Calculated properties

We ran PBE0-D3(BJ)/SMD//B3LYP-D4 on the Si-Si bond-breaking attack of HF$_2$⁻(aq) on the SiH(SiH$_3$)$_2$-SiH$_3$ cluster model of silicon (6 additional explicit water molecules, 1 M etchant, associative pathway, not the lowest path found) (remark: this method missed its lab check) and found that its overall free-energy barrier ΔG‡ (25 °C, largest climb from the reactants or any earlier minimum) is 139.1 kJ/mol.